Computed values

fergusonite NdNbO$_4$ / DFT (r2SCAN) / mean Bader basin volume (Nd): 15.7 Å³ / mean Bader basin volume (Nb): 9.9 Å³ / mean Bader basin volume (O): 13.7 Å³
K$_2$PbNpO$_6$ (space group Fm$\bar{3}$m) / hybrid DFT (HSE06) / calculated least direct gap: 2.62 eV
CsSrI$_3$ (space group Cmcm) / r²SCAN+rVV10 / nearest neighbours (Sr–I): 3.23 Å / nearest neighbours (Cs–I): 3.83 Å
Ca$_2$Au$_3$Zn (space group Pmm2) / DFT (r2SCAN) / mean Bader basin volume (Ca): 13.9 Å³ / mean Bader basin volume (Au): 28.9 Å³ / mean Bader basin volume (Zn): 19.6 Å³
Na$_2$BaCaBr$_6$ (space group R3) / r²SCAN+rVV10 shifted to the HSE06 gap / refractive index at 589 nm (across c): 1.76 / refractive index at 589 nm (along c): 1.75
Pt2Zn4GaAl (space group P-6m2) / DFT (r2SCAN) / unscreened plasma energy of free electrons: 6.29 eV / least unscreened plasma energy over polarisations: 4.26 eV / lowest plasmon: 15.28 eV / sunlight absorbed by an opaque piece: 41 % / daylight through a 10 nm film: 29 % / width of hyperbolic range: 0.18 eV
Fr$_3$O$_4$At (space group Imm2) / r²SCAN+rVV10 / hole mass (along b): 0.44 m_e / hole mass (along a): 25 m_e / hole mass (along c): 44 m_e
Nb$_3$MnRu$_4$ (space group Pmmm) / DFT (r2SCAN) / states at the Fermi level: 0.47 per eV per atom
Pr4(SeO3)2(SeO4)F6 (space group C2/c) / DFT (r2SCAN) / electron mass (along b): 1.6 m_e / electron mass (along c): 1.8 m_e
Sr$_2$Rh$_4$InGa$_3$ (space group P$\bar{4}$m2) / DFT (r2SCAN) / field gradient Vzz (Sr): 0.50 ×10²¹ V/m² / field gradient's asymmetry (Sr): 0.12 / quadrupole coupling size (Sr): 3.66 MHz / highest NQR line (Sr): 0.608 MHz / field gradient Vzz (In): -2.19 ×10²¹ V/m² / field gradient's asymmetry (In): 0.00
C17H16O2 (space group P21) / r²SCAN+rVV10 / mean Bader basin volume (C): 10.0 Å³ / mean Bader basin volume (H): 6.2 Å³ / mean Bader basin volume (O): 16.6 Å³
BaNiSn$_3$ (space group I4mm) / DFT (r2SCAN) / unscreened plasma energy of free electrons: 4.17 eV / least unscreened plasma energy over polarisations: 3.59 eV / lowest plasmon: 11.81 eV / plasmonic quality −ε1/ε2 at 633 nm: 0.14 / sunlight absorbed by an opaque piece: 41 % / daylight through a 10 nm film: 22 %